At the scalar-relativistic r²SCAN level, the Na + Ni system (two neutral atoms in free space) (lowest electronic state found, spin-unrestricted) shows an expectation value of S² (1 Å apart) of 0.75, an expectation value of S² (1.1 Å apart) of 0.76, an expectation value of S² (1.2 Å apart) of 0.76, an expectation value of S² (1.3 Å apart) of 0.77, an expectation value of S² (1.4 Å apart) of 0.77 and an expectation value of S² (1.5 Å apart) of 0.77.
According to scalar-relativistic r²SCAN, the Te + Xe system (two neutral atoms in free space) (lowest electronic state found, spin-unrestricted) has an expectation value of S² (2.4 Å apart) of 0.00, an expectation value of S² (2.6 Å apart) of 0.00, an expectation value of S² (2.8 Å apart) of 0.00, an expectation value of S² (3 Å apart) of 2.01, an expectation value of S² (3.25 Å apart) of 2.01 and an expectation value of S² (3.5 Å apart) of 2.01.
At the scalar-relativistic r²SCAN level, an isolated pair of neutral Rh and La atoms (lowest electronic state found, spin-unrestricted) shows an expectation value of S² (0.35 Å apart) of 0.00, an expectation value of S² (0.4 Å apart) of 0.00, an expectation value of S² (0.45 Å apart) of 0.00, an expectation value of S² (0.5 Å apart) of 2.00, an expectation value of S² (0.6 Å apart) of 6.03 and an expectation value of S² (0.7 Å apart) of 2.01.
According to scalar-relativistic r²SCAN, the Zn + Cd system (two neutral atoms in free space) (lowest electronic state found, spin-unrestricted) has an expectation value of S² (2.4 Å apart) of 0.00, an expectation value of S² (2.6 Å apart) of 0.00, an expectation value of S² (2.8 Å apart) of 0.00 and an expectation value of S² (3 Å apart) of 0.00.
At the scalar-relativistic r²SCAN level, the V + Os system (two neutral atoms in free space) (lowest electronic state found, spin-unrestricted) shows an expectation value of S² (1.3 Å apart) of 0.75, an expectation value of S² (1.4 Å apart) of 0.76, an expectation value of S² (1.5 Å apart) of 0.77, an expectation value of S² (1.6 Å apart) of 0.78 and an expectation value of S² (1.8 Å apart) of 1.06.
According to scalar-relativistic r²SCAN, the Nb + Tc system (two neutral atoms in free space) (lowest electronic state found, spin-unrestricted) has an expectation value of S² (0.7 Å apart) of 2.01, an expectation value of S² (0.8 Å apart) of 0.40, an expectation value of S² (0.9 Å apart) of 0.00, an expectation value of S² (1 Å apart) of 0.00, an expectation value of S² (1.1 Å apart) of 0.21 and an expectation value of S² (1.2 Å apart) of 0.33.
At the scalar-relativistic r²SCAN level, the C + Ti system (two neutral atoms in free space) (lowest electronic state found, spin-unrestricted) shows an expectation value of S² (0.8 Å apart) of 2.00, an expectation value of S² (0.9 Å apart) of 2.00, an expectation value of S² (1 Å apart) of 0.35, an expectation value of S² (1.1 Å apart) of 0.14, an expectation value of S² (1.2 Å apart) of 0.03 and an expectation value of S² (1.3 Å apart) of 0.09.
According to scalar-relativistic r²SCAN, the Li + B system (two neutral atoms in free space) (lowest electronic state found, spin-unrestricted) has an expectation value of S² (0.05 Å apart) of 2.01, an expectation value of S² (0.07 Å apart) of 2.01, an expectation value of S² (0.1 Å apart) of 2.01, an expectation value of S² (0.125 Å apart) of 2.01, an expectation value of S² (0.15 Å apart) of 2.01 and an expectation value of S² (0.2 Å apart) of 2.01.
At the scalar-relativistic r²SCAN level, the He + Zr system (two neutral atoms in free space) (lowest electronic state found, spin-unrestricted) shows an expectation value of S² (2.2 Å apart) of 6.00 and an expectation value of S² (2.4 Å apart) of 6.00.
According to scalar-relativistic r²SCAN, the Cl + Br system (two neutral atoms in free space) (lowest electronic state found, spin-unrestricted) has an expectation value of S² (0.5 Å apart) of 6.01, an expectation value of S² (0.6 Å apart) of 6.01, an expectation value of S² (0.7 Å apart) of 6.01, an expectation value of S² (0.8 Å apart) of 0.00, an expectation value of S² (0.9 Å apart) of 0.00 and an expectation value of S² (1 Å apart) of 0.00.
At the scalar-relativistic r²SCAN level, the Zr + Pt system (two neutral atoms in free space) (lowest electronic state found, spin-unrestricted) shows an expectation value of S² (1.4 Å apart) of 2.00, an expectation value of S² (1.5 Å apart) of 2.00, an expectation value of S² (1.6 Å apart) of 2.01, an expectation value of S² (1.8 Å apart) of 2.01 and an expectation value of S² (2 Å apart) of 2.01.
According to scalar-relativistic r²SCAN, the Ga + Au system (two neutral atoms in free space) (lowest electronic state found, spin-unrestricted) has an expectation value of S² (1.4 Å apart) of 0.00, an expectation value of S² (1.5 Å apart) of 0.00, an expectation value of S² (1.6 Å apart) of 0.00, an expectation value of S² (1.8 Å apart) of 0.00, an expectation value of S² (2 Å apart) of 0.00 and an expectation value of S² (2.2 Å apart) of 0.00.